the elementary step SiHCl₃* → SiHCl₂* + Cl* on the Si termination of NbSi₂(101̄2) at 5.2 nm⁻² I precoverage (1.53 nm² cell) was studied in optB88-vdW//rev-vdW-DF2 (remark: not checked against measurements; the surface itself rearranges), where its reaction energy at infinite separation of the adsorbed species equals -0.53 eV. Substitutional strontium on the aluminum site in aluminum nitride (charge 0, spin 1/2, about Cs symmetry, nucleus: Al with 4 N at 1.87 to 1.90 Å, 3.2 Å from the atom with the most spin, mean of 2 alike) was studied in HSE06 hybrid DFT (remark: the isotropic part lacks core polarization), where its isotropic hyperfine parameter a for ²⁷Al equals 1.07 MHz and its axial part b of the aluminum-27 hyperfine interaction (A∥ = A_iso + 2b) equals 0.52 MHz. The adsorbed product of the step O-H* + GaMe3 → O-GaMe2* + CH4 on hydroxylated rutile SnO₂(110) with 4.7 terminal and 4.7 bridging OH per nm² (coverage 0.78 per nm²) was studied in r2SCAN on r2SCAN+rVV10 geometries (remark: the product may have lower forms), where its vacuum-level shift upon adsorption (vs. the adsorbate-free surface) equals -0.08 eV. a bilayer of SnSSe (S-Sn-Se from the bottom) in AbC CaB stacking (sites lettered from the bottom, anions in capitals) was studied in r2SCAN+rVV10 (remark: not checked against measurements), where its bilayer energy minus that of the AbC AbC stacking sequence equals 79.14 meV per unit cell, its interlayer distance between facing atomic planes equals 3.822 Å and its electrostatic potential jump from the vacuum below to the vacuum above equals 611.6 mV. Aluminum diffusion by exchange with a vacancy in vanadium nitride (P6̄m2) (starting from Al on N's site and a vacancy of N, whose lowest pair has Al moved to V's site, rich limits set by the pure elements or spontaneous vacancies, ignoring other compounds) was studied in PBEsol on r2SCAN geometries (remark: the same calculation in r2SCAN missed its lab check; a structure wasn't relaxed in its final electronic state; an upper bound; diffusion in real samples may be far faster), where its Ea for diffusion, equilibrium cv, V-rich equals 3.45 eV and its Ea for diffusion, equilibrium cv, N-rich equals 6.20 eV. Within HSE06 hybrid DFT, an O atom (bonded to 2 Ga at 1.78 to 1.95 Å and 1 Al at 1.94 Å; 3.9 Å from the defect's centre; 0.8 Å into the amorphous InGaZnO4 from the interface) at an O vacancy with added 2 H (charge +2; 1.7 Å into the amorphous InGaZnO4 from the interface) in a stack of amorphous Al₂O₃ on an amorphous InGaZnO₄ substrate (remark: one small model of the interface) is found to have an IAO-derived net atomic charge q(O) in the ground state of -0.81 e. Within r2SCAN+rVV10 with HSE06 band edges, substitutional cobalt on the aluminum site in ordered AlSb₀.₅As₀.₅ (P4̄m2) (an ordered alloy) (remark: spin-orbit coupling matters here, and is left out; less sure for a partly filled d or f shell; this method missed its lab check) is found to have an acceptor level (0/1−) above Ev of 0.55 eV and an acceptor level (0/1−) below Ec of 0.78 eV. Within ωB97X-D3(BJ), the gas-phase protolysis SiF4 + CH3CH2OH → SiF3OCH2CH3 + HF is found to have a S(products) − S(reactants) at 298 K and 1 bar of 1.4 J/(mol K) and a vibrational zero-point term in ΔrH of -5.7 kJ/mol. Within HSE06 hybrid DFT, the hydrogen interstitial (H_i) in the vicinity of the interface between HfO₂/SiO₂ and Si₀.₅Ge₀.₅(001) coherently strained to silicon (1.3 Å into the amorphous SiO2 from interface 1, the upper (001) face of Si0.5Ge0.5 against SiO2, bonded to 1 Si at charge +1, bonded to 1 Si at charge -1) (remark: one site in one model; one charge is only metastable; its rebonding leaves an atom further out short of a bond; not converged with the cell's size; this method missed its lab check) is found to have a (+1/-1) charge transition level above the VBM of Si₀.₅Ge₀.₅ of -0.05 eV, a thermodynamic transition level (+1/-1), energy below the conduction band edge of Si₀.₅Ge₀.₅ of 0.79 eV, a trap energy ET − EV for the +1/-1 transition, with respect to the a-SiO₂ valence band of 4.34 eV, a (+1/-1) charge transition level below the CBM of amorphous SiO₂ of 3.13 eV, a trap energy ET − EV for the +1/-1 transition, with respect to the a-HfO₂ valence band of 3.65 eV and a (+1/-1) charge transition level below the CBM of amorphous HfO₂ of 1.90 eV. A surface Ti atom (bonded to 8 Si, and to Cl of the adsorbate; 0.1 Å above the adsorbate-free surface's top heavy atom; one of 3 alike) beside reacted GaCl3 (split into Ga (on Si) and 3 × Cl (on Ti)) on clean C54 TiSi₂(001) surface (coverage 0.64 per nm²) was studied in PBEsol ΔSCF on r2SCAN+rVV10 geometries (remark: its lab check passed, but had no case like this; the thin slab distorts; the surface is metastable, as it has a lower form; its calibration, in a metal, may not carry over; other products may be lower), where its Ti 2p3/2 core-level binding energy relative to EF (calibrated against one experimental peak) equals 454.15 eV. C on Si's site next to a vacancy of O in α-quartz SiO2 (P3221) (net spin 0 μB at charge -2 and 1 μB at charge -3, in a metastable form at charge -2) was studied in DD-r2SCAN (remark: it has rearranged away from the named sites; an unsure charge correction; such values missed their lab check), where its E_rel (q = -2, from the q = -3 geometry) equals 2.74 eV. Within r2SCAN meta-GGA, Ni segregated to the coincidence interface between Mo(110) and body-centered cubic Ta(110) (substituting for Mo 1.3 Å from the interface plane, one solute atom per 0.63 nm², matched at 9:8 surface cells, rotated by 19.5°, Ta strained by 1.1% and 1.1%) (remark: not checked against measurements; an idealized interface, with no sites tried inside the Ta; an atom of the conductor has entered the other material) is found to have a segregation energy relative to a substitutional site in bulk Mo (negative = favorable segregation) of 0.09 eV. Within r2SCAN ΔSCF on HSE06 geometries, a Hf atom (bonded to 6 O at 1.96 to 2.62 Å; 4.6 Å from the defect's centre; 1.7 Å into the amorphous Hf0.5Zr0.5O2 from the interface) at interstitial H (charge +1; 1.7 Å into the amorphous SiO2 from the interface) in a stack of amorphous Hf₀.₅Zr₀.₅O₂ on an amorphous SiO₂ substrate (remark: atoms' shifts narrowly missed their lab check; one small model of the interface; the frozen core made Hf's shifts 21% too large in test molecules) is found to have a defect-induced shift in the Hf 4f binding energy of the same atom of 0.30 eV. Si–O bond cleavage in Si(OSiH₃)₃-OSiH₃ (a cluster model of SiO₂) by H₃PO₄ together with H₃O⁺ in aqueous solution (3 further explicit waters, etchant at 1 mol/L, its parts already together, associative path) was studied in r2SCAN-D4/SMD//B3LYP-D4 (remark: this method missed its lab check; the change with temperature is unreliable), where its log10 of the per-bond transition state theory rate in s⁻¹ at 80 °C with 1 M preformed etchant complex equals -2.0 and its log10 of the per-bond transition state theory rate in s⁻¹ at 160 °C with 1 M preformed etchant complex equals -1.4. Within r2SCAN+rVV10, the reaction CH2CH(CH3)2* → H* + CH2C(CH3)2(g) (β-hydride elimination; the group's β H atom goes to a surface Ge atom that is two bonds from its site) at the two atoms of one dimer (Ge-CH2CH(CH3)2 and Ge-H) on Ge/Si(001)-2×1 with its top layer made of Ge and nothing else adsorbed (2.36 nm² cell) (remark: a state with two lone dangling bonds may have a lower, spin-polarized form) is found to have a product bond length r(H–Ge) for the newly formed bond of 1.54 Å. Within r2SCAN+rVV10, the etch step (*C)CH3 → *CH + CH2(g) (CH2 leaving; once the site has reacted with 2 H2) on (2×1)-reconstructed diamond(100) surface, each dimer carbon bonded to a single H (1.01 nm² cell) (remark: may include the relief of strain in an etched pit) is found to have a change in supercell dipole along the outward surface normal, from the pre-reaction surface to the post-reaction surface free of gaseous products of -0.01 e Å. The etch step (*Si)(*SiH)2Si• + HCl(g) → (*Si)(*SiH)2SiCl + H(g) (the dangling bond taking Cl from HCl) on Si(110):H (1 H per top Si) (1.25 nm² cell) was studied in HSE06-D3(BJ)//r2SCAN+rVV10 (remark: its k-points omit Γ, so the gap may be too wide), where its calculated electronic gap of the starting thin slab model, counting surface states equals 1.57 eV, its vacuum-referenced highest occupied eigenvalue of the slab prior to the step equals -5.28 eV, its pre-reaction lowest unoccupied energy level of the slab with respect to vacuum equals -3.71 eV, its calculated HOMO–LUMO gap of the thin slab after the step (including surface states, any gaseous product removed) equals 2.51 eV, its vacuum-referenced energy of the slab's highest occupied state after reaction and desorption of any volatile product equals -5.71 eV and its lowest unoccupied eigenvalue of the reacted slab, referenced to the vacuum level, with no gas-phase products present equals -3.20 eV. The reaction W-O + HCl → W-Cl + H-O of one molecule with one W-O bond in a-WO₃ (at one 1.93 Å bond picked as typical, with the attacked W bonded to 6 O, and the leaving O to 2 W at an angle of 109° to the bond) was studied in r2SCAN+rVV10 (remark: not checked against measurements; a learned potential made the glass; its cells are open ones, with large voids; the search is unsure in glasses with a metal), where its energy of the unreacted molecule adjacent to the bond vs. the isolated molecule and guest-free glass equals -0.46 eV. Substitutional technetium on the zinc site in zinc oxide (charge +2, spin 1/2, about Cs symmetry, nucleus: O with 1 Tc at 1.84 Å and 3 Zn at 2.08 to 2.19 Å, 1.84 Å from the atom with the most spin) was studied in HSE06 hybrid DFT (remark: the ground state is unsure), where its p-orbital spin population in the atom's PAW sphere equals 0.056 electrons. the gas-phase dissociative ionization e⁻ + CoFCl(tmeda) → CoF(tmeda) + Cl⁺ + 2 e⁻ (tmeda: tetramethylethylenediamine) was studied in ωB97M-V//ωB97X-D3(BJ) (remark: not checked against measurements), where its 0 K thermochemical threshold energy equals 17.54 eV. The band of the C-C stretch of CH3 bonded to C (2 modes per cell) at the reacting site before the step ZnEt* → Zn* + Et* (earlier: ZnEt2 dissociates at its bond to Et) on bare Ru(0001) surface (1.0 nm² cell) was studied in rev-vdW-DF2 (remark: not checked against measurements), where its IR intensity per cell with the field normal to the surface equals 2.9 km/mol. Within r2SCAN+rVV10, the band of the C-C stretch of CH3 bonded to C (mixed with the rock of CH3 bonded to C; skeletal bend at C bonded to three C and N; the highest in wavenumber of 4 such; 2 modes per cell) at the reacting site before the step O-SiH2(NHtBu)* + H2O → O-SiH2(OH)* + tBuNH2 (earlier: SiH2(NHtBu)2 binds at O-H and loses NHtBu as tBuNH2) on amorphous InGaZnO4 with 6.9 OH per nm² (1.2 nm² cell) (remark: one small patch, and a learned potential made the glass) is found to have an average bond length for the stretching mode of 1.529 Å, a Cartesian interatomic force constant along the bond of 16.7 eV/Å² and a contribution of the assigned motion to the band of 36 %. Within DFT (PBEsol), S migration by the interstitial mechanism in θ-Al2O3 (C2/m) (path: the lowest for long-range travel along one line, charge -2) (remark: not checked against measurements) is found to have a migration barrier Em of 1.58 eV, a migration volume ΔVm = ∂Em/∂P of 2.7 Å3, a strain derivative of the migration barrier for biaxial strain in the (001) plane (tensile positive) of -198 meV/% and a strain coefficient of the migration energy under uniaxial tension along [100] of -174 meV/%. CH₃CH(CH₃)OH(a) → CH₃CH(CH₂)OH(a) + H(a) on the Rh(111) surface with a preadsorbed fluorine density of 9.9 atoms/nm² (1.01 nm² cell) was studied in harmonic transition-state theory on r2SCAN+rVV10//rev-vdW-DF2 (remark: the same calculation in rev-vdW-DF2 missed its lab check on clean surfaces' barriers; any barrier to entering the layer is left out; the slab's lower magnetic state isn't used; may be too fast, as any rise to the separated fragments isn't counted), where its log10 of the reactive sticking coefficient at 300 °C, neglecting site blocking by the layer equals 0.0.